At the PBEsol level, ZnMn2S4 (space group I41/amd) shows a lattice constant a of 6.811 Å and a lattice constant c of 9.636 Å.